Simulation summary

PBEsol run on In4Al2N3P3 [C222] finished: polycrystalline shear modulus in the Voigt-Reuss-Hill approximation = 41.71 GPa, polycrystalline Young's modulus (Hill) = 110.0 GPa, VRH Poisson's ratio = 0.319, hardness (Vickers, empirical estimate) = 6.298 GPa, polycrystalline longitudinal sound velocity = 5.623 km s⁻¹, transverse acoustic velocity vT in polycrystalline form = 2.900 km s⁻¹
PET-MAD-S 1.6 (machine-learned potential) run on In5N3P2 [R3m] finished: polycrystalline shear modulus in the Voigt-Reuss-Hill approximation = 40.15 GPa, polycrystalline Young's modulus (Hill) = 105.9 GPa, elastic constant C11 = 157.4 GPa, elastic constant C12 = 64.60 GPa, elastic constant C13 = 60.44 GPa, elastic constant C33 = 191.2 GPa
PET-OMat-S+D3(BJ) (machine-learned potential) run on CaMg2NSb [P4/mmm] finished: polycrystalline shear modulus in the Voigt-Reuss-Hill approximation = 57.42 GPa, polycrystalline Young's modulus (Hill) = 137.5 GPa, elastic constant C11 = 138.0 GPa, elastic constant C12 = 64.77 GPa, elastic constant C13 = 29.65 GPa, elastic constant C33 = 157.4 GPa
PET-OMAD-S (machine-learned potential) run on In4As3Bi [P-43m] finished: polycrystalline shear modulus in the Voigt-Reuss-Hill approximation = 19.79 GPa, polycrystalline Young's modulus (Hill) = 51.96 GPa, elastic constant C11 = 63.54 GPa, elastic constant C12 = 37.52 GPa, elastic constant C44 = 26.22 GPa, VRH Poisson's ratio = 0.312
PET-OMAD-S (machine-learned potential) run on Mg2AlIn3Se8 [R-3m] finished: polycrystalline shear modulus in the Voigt-Reuss-Hill approximation = 14.03 GPa, polycrystalline Young's modulus (Hill) = 38.90 GPa, maximum phonon frequency at Γ (simulation cell) = 291.0 cm⁻¹, energy relative to the composition-weighted average of MgAl2Se4 and MgIn2Se4 in their Fd-3m forms = 7.476 meV per atom, VRH Poisson's ratio = 0.387, polycrystalline longitudinal sound velocity = 3.882 km s⁻¹
PET-MAD-S 1.6 (machine-learned potential) run on LuGaO3 [R32] finished: polycrystalline shear modulus in the Voigt-Reuss-Hill approximation = 78.62 GPa, polycrystalline Young's modulus (Hill) = 206.6 GPa, elastic constant C11 = 317.5 GPa, elastic constant C12 = 154.6 GPa, elastic constant C13 = 119.5 GPa, elastic constant C33 = 257.6 GPa
PET-OMat-S (machine-learned potential) run on Mg3TaNb2N6 [C2/m] finished: polycrystalline shear modulus in the Voigt-Reuss-Hill approximation = 129.8 GPa, polycrystalline Young's modulus (Hill) = 322.0 GPa, maximum phonon frequency at Γ (simulation cell) = 647.1 cm⁻¹, energy relative to the composition-weighted average of MgTaN2 and MgNbN2 in their R-3m forms = -6.050 meV per atom, VRH Poisson's ratio = 0.241, polycrystalline longitudinal sound velocity = 7.476 km s⁻¹
PET-OMAD-S (machine-learned potential) run on Cd2Hg2Se3Te [R3m] finished: polycrystalline shear modulus in the Voigt-Reuss-Hill approximation = 13.46 GPa, polycrystalline Young's modulus (Hill) = 36.87 GPa, elastic constant C11 = 69.97 GPa, elastic constant C12 = 37.85 GPa, elastic constant C13 = 33.52 GPa, elastic constant C33 = 74.88 GPa
GFN1-xTB (tight binding) run on Ga4AlP3As2 [R3m] finished: polycrystalline shear modulus in the Voigt-Reuss-Hill approximation = 35.05 GPa, polycrystalline Young's modulus (Hill) = 89.07 GPa, elastic constant C11 = 118.5 GPa, elastic constant C12 = 42.28 GPa, elastic constant C13 = 34.17 GPa, elastic constant C33 = 124.0 GPa
PBEsol run on CuHg2AlS4 [I-4] finished: polycrystalline shear modulus in the Voigt-Reuss-Hill approximation = 23.90 GPa, polycrystalline Young's modulus (Hill) = 64.68 GPa, elastic constant C11 = 94.15 GPa, elastic constant C12 = 64.84 GPa, elastic constant C13 = 63.40 GPa
MACE-MPA-0+D3(BJ) (machine-learned potential) run on Ca3Lu4O9 [R32] finished: polycrystalline shear modulus in the Voigt-Reuss-Hill approximation = 57.66 GPa, polycrystalline Young's modulus (Hill) = 150.0 GPa, elastic constant C11 = 216.7 GPa, elastic constant C12 = 104.9 GPa, elastic constant C13 = 59.52 GPa, elastic constant C33 = 247.7 GPa
PET-OMat-S (machine-learned potential) run on Y2MoO6 [I-42m] finished: polycrystalline shear modulus in the Voigt-Reuss-Hill approximation = 44.43 GPa, polycrystalline Young's modulus (Hill) = 118.7 GPa, elastic constant C11 = 153.1 GPa, elastic constant C12 = 104.4 GPa, elastic constant C13 = 91.14 GPa, elastic constant C33 = 207.8 GPa